compound, system, theory, remark, energy of the final state relative to the neutral passivated site alone and a hole at the valence edge of Si0.5Ge0.5 [eV]
DB_Si (back-bonded to 1 Ge + 1 O + 1 Si) in the near-interface region of SiO2/Si0.5Ge0.5(001) with Si0.5Ge0.5 strained in plane to Si, "0.7 Å into the Si0.5Ge0.5 from interface 2, total charge +1, reaction: Si-H → bare Si + H in a nearby bond", HSE06, one path at one site in one model; the products have a lower arrangement; this method missed its lab check, 2.44